Formula  Symmetry  Method  Lowest optical-branch frequency at the BZ center (negative for an imaginary mode) [1/cm]
V2In  I4/mmm  PET-OMAD-S (machine-learned potential)  158.0
In6Sn7  R-3m  MACE-MPA-0 (machine-learned potential)  -36.48
HfZr2TiN4  P4mm  PET-OMat-S (machine-learned potential)  113.4
Y2ScRh3  Cmmm  PET-OMat-S (machine-learned potential)  83.16
ordered Hf0.75Ti0.25Bi  Pmmn  rVV10  31.78
ordered Cd0.8Zn0.2S  R3m  Stillinger-Weber (force field)  51.63
CoAg2Cu2  I4/mmm  EAM (force field)  81.70
PbSn2SSe2  I4/mmm  DFT (PBEsol)  32.07
CaY2Cu  P4/mmm  PET-OMAD-S (machine-learned potential)  80.85
Mg4Ag3Ge  R-3m  SevenNet-l3i5 (machine-learned potential)  48.24
CdZn4Se3Te2  Imm2  PET-OMat-S (machine-learned potential)  36.13
YTlSSe  P6_3mc  DFT (PBEsol)  33.66